the polar Pca2₁ phase of ZrO<sub>2</sub> with 3.12 cat.% Zn and compensating vacancies on 1.56% of O sites (single-domain (111) epitaxial film at -2% in-plane biaxial strain, single Zr<sub>31</sub>ZnO<sub>63</sub> SQS, 1 ∥ long axis, 3 ∥ polarization defined relative to the fluorite phase) was studied in r2SCAN+rVV10 (remark: not checked against measurements), where its piezoelectric modulus e<sub>33</sub> equals -2.20 C m⁻², its piezoelectric modulus e<sub>31</sub> equals -1.37 C m⁻², its piezoelectric modulus e<sub>32</sub> equals -2.18 C m⁻², its piezoelectric modulus e<sub>15</sub> equals -0.19 C m⁻² and its piezoelectric modulus e<sub>24</sub> equals 0.69 C m⁻².